Computed values

MACE-MPA-0 (machine-learned potential) gives ScYNa₂Se₂S₂ (space group P2/m, no. 10) a transverse speed of sound in a polycrystal of 2.687 km/s and an elastic Debye temperature of 309.6 K.
hybrid DFT (HSE06) gives Rh₂Ni (space group I4/mmm, no. 139) an elastic Debye temperature of 494.2 K.
DFT (r2SCAN) predicts that CsAgF6 (space group R-3m) (at 1.5 GPa) has a volume of 16.9 Å³ per atom.
HSEsol gives NbLa₂KO₆ (space group C2/m, no. 12) (-1% biaxial strain in the (001) plane) a volume of 15.1 Å³ per atom.
hybrid DFT (HSE06) gives Pt₃Nb (space group Pm3̄m, no. 221) (-0.5% biaxial strain in the (001) plane) (remark: without LO-TO splitting) a highest zone-center phonon frequency of 169 cm⁻¹.
hybrid DFT (HSE06) gives MoSi2 (space group P4/mmm) (on the lattice of MoAl2) a density of states within about 0.2 eV of the Fermi level of 0.560 states/eV per atom.
BEEF-vdW predicts that Hg₃SeTe₂ (space group I4̄m2, no. 119) (-2.25% uniaxial strain along [100], other dimensions held) (remark: without LO-TO splitting) has a highest zone-center phonon frequency of 137 cm⁻¹.
DFT (r2SCAN) predicts that β-Ga2O3 (space group C2/m) (-0.8% uniaxial strain along [100]) has a mean lattice thermal conductivity at 300 K of 17.91 W/(m K) and a mean lattice thermal conductivity at 300 K with a single isotope of each element of 18.10 W/(m K). Experimentally, unstrained Ga2O3 (β, C2/m) has a thermal conductivity of 21 W/(m K).
DFT-PBEsol gives GaCuRhCa₂ (space group Imm2, no. 44) (at 1 GPa) a calculated band gap of 0.00 eV.
DFT (r2SCAN) predicts that AlCdPSe (space group R3m, no. 160) (remark: without LO-TO splitting) has a highest zone-center phonon frequency of 404 cm⁻¹.
DFT (r2SCAN) predicts that ordered Zr₀.₅Ti₀.₅N (space group R3̄m, no. 166) has a resistivity from phonons at 300 K (in the basal plane) of 20.11 μΩ cm, a resistivity from phonons at 300 K (along c) of 19.05 μΩ cm, an electron-phonon coupling constant λ of 0.827 and an electrons' mean free path at 300 K of 3.650 nm.
HSEsol gives Pt₂NiAl (space group P4/mmm, no. 123) (remark: doubtful: the cell and its end members may not have kept one structure) an energy of mixing from NiPt and AlPt in the P4/mmm structure of -152.9 meV/atom.
DFT-PBEsol predicts that antiperovskite PbSr₃O (+2% biaxial strain in the (110) plane, other dimensions held) has a lowest optical phonon at the zone centre (negative if imaginary) of 58.69 cm⁻¹.
DFT (r2SCAN) gives ordered InTe₀.₅S₀.₅ (space group Pmn2₁, no. 31) a calculated smallest direct gap of 1.590 eV.
hybrid DFT (HSE06) gives TaZrHf₂N₄ (space group Pmm2, no. 25) (remark: doubtful: it includes the strain energy of another functional's geometry) a formation energy of -1.60 eV per atom.
DFT-PBEsol predicts that ZnTi₅ (space group P4/mmm, no. 123) has a resistivity at 300 K of 76.6 μΩ cm.